Zr2Ga (I4/mcm), r2SCAN structure | PBEsol + Boltzmann transport with a constant mean free path (remark: the same calculation in r2SCAN missed its lab check) | ordinary low-field Hall coefficient R$_H$ for B ∥ a at 295 K (negative for electrons): 1.46 ×10⁻¹⁰ m³/C | ordinary weak-field Hall coefficient at 295 K with the field along the c axis (negative for electron-like carriers): 3.78 ×10⁻¹⁰ m³/C | ordinary ⟨R$_H$⟩ (295 K, B → 0, orientation average): 2.23 ×10⁻¹⁰ m³/C
orthorhombic CaAg$_2$ (Imma), crystal structure from r²SCAN, cell edges a, b, c in order of increasing length | r2SCAN + Boltzmann transport with a constant mean free path (remark: this method missed its lab check) | ordinary low-field Hall coefficient R$_H$ for B ∥ a at 295 K (negative for electrons): -7.36 ×10⁻¹⁰ m³/C | ordinary low-field Hall coefficient R$_H$ for B ∥ b at 295 K (negative for electrons): -2.14 ×10⁻¹⁰ m³/C | ordinary weak-field Hall coefficient at 295 K with the field along the c axis (negative for electron-like carriers): -2.92 ×10⁻¹⁰ m³/C | ordinary ⟨R$_H$⟩ (295 K, B → 0, orientation average): -4.14 ×10⁻¹⁰ m³/C
tetragonal Ti$_2$Rh (I4/mmm), crystal structure from r2SCAN | PBEsol + Boltzmann transport with a constant mean free path (remark: the same calculation in r2SCAN missed its lab check) | ordinary low-field Hall coefficient R$_H$ for B ∥ a at 295 K (negative for electrons): -0.692 ×10⁻¹⁰ m³/C | ordinary weak-field Hall coefficient at 295 K with the field along the c axis (negative for electron-like carriers): 3.66 ×10⁻¹⁰ m³/C | ordinary ⟨R$_H$⟩ (295 K, B → 0, orientation average): 0.759 ×10⁻¹⁰ m³/C
hexagonal Ba$_5$Al$_5$Pb (P$\bar{6}$m2), crystal structure from r2SCAN | LAK + Boltzmann transport with a constant mean free path (remark: the same calculation in r2SCAN missed its lab check) | ordinary low-field Hall coefficient R$_H$ for B ∥ a at 295 K (negative for electrons): 14.1 ×10⁻¹⁰ m³/C | ordinary weak-field Hall coefficient at 295 K with the field along the c axis (negative for electron-like carriers): -2.49 ×10⁻¹⁰ m³/C | ordinary ⟨R$_H$⟩ (295 K, B → 0, orientation average): 8.54 ×10⁻¹⁰ m³/C
tetragonal LaRu$_2$P$_2$ (I4/mmm), crystal structure from r2SCAN | PBEsol + Boltzmann transport with a constant relaxation time (remark: the same calculation in r2SCAN missed its lab check on Hall coefficients for a constant mean free path) | ordinary low-field Hall coefficient R$_H$ for B ∥ a at 295 K (negative for electrons): 1.77 ×10⁻¹⁰ m³/C | ordinary weak-field Hall coefficient at 295 K with the field along the c axis (negative for electron-like carriers): -4.40 ×10⁻¹⁰ m³/C | ordinary ⟨R$_H$⟩ (295 K, B → 0, orientation average): -0.284 ×10⁻¹⁰ m³/C
alpha-BaAl$_2$Ge$_2$, at the r2SCAN equilibrium geometry, lattice constants ordered b < a < c | r2SCAN+SOC + Boltzmann transport with a constant relaxation time (remark: the same calculation in r2SCAN missed its lab check on Hall coefficients for a constant mean free path; its Fermi surface is small, so slight doping could change this greatly; the mean Hall coefficient's sign depends on the scattering that is assumed; so anisotropic that a polycrystal's value can lie far from the mean) | ordinary low-field Hall coefficient R$_H$ for B ∥ a at 295 K (negative for electrons): -55.5 ×10⁻¹⁰ m³/C | ordinary low-field Hall coefficient R$_H$ for B ∥ b at 295 K (negative for electrons): -42.1 ×10⁻¹⁰ m³/C | ordinary weak-field Hall coefficient at 295 K with the field along the c axis (negative for electron-like carriers): -224 ×10⁻¹⁰ m³/C | ordinary ⟨R$_H$⟩ (295 K, B → 0, orientation average): -107 ×10⁻¹⁰ m³/C
Heusler Ni$_2$HfGa, crystal structure from r2SCAN | PBEsol + Boltzmann transport with a constant relaxation time (remark: the same calculation in r2SCAN missed its lab check on Hall coefficients for a constant mean free path; the mean Hall coefficient's sign depends on the scattering that is assumed) | ordinary Hall coefficient for ω$_{cτ}$ ≪ 1 at 295 K (R$_H$ < 0 for electrons): 0.424 ×10⁻¹⁰ m³/C
LaCuSi (P63/mmc), r2SCAN structure | PBEsol + Boltzmann transport with a constant relaxation time (remark: the same calculation in r2SCAN missed its lab check on Hall coefficients for a constant mean free path; the mean Hall coefficient's sign depends on the scattering that is assumed; so anisotropic that a polycrystal's value can lie far from the mean) | ordinary low-field Hall coefficient R$_H$ for B ∥ a at 295 K (negative for electrons): 5.46 ×10⁻¹⁰ m³/C | ordinary weak-field Hall coefficient at 295 K with the field along the c axis (negative for electron-like carriers): 15.6 ×10⁻¹⁰ m³/C | ordinary ⟨R$_H$⟩ (295 K, B → 0, orientation average): 8.83 ×10⁻¹⁰ m³/C